{"compound": "Ti3NbAs5", "space_group": "R3m", "method": "r²SCAN+rVV10", "volume [Å³ per atom]": 18.3}
{"compound": "NiSc2O4", "space_group": "Cmc2_1", "method": "r²SCAN+U", "volume [Å³ per atom]": 10.4}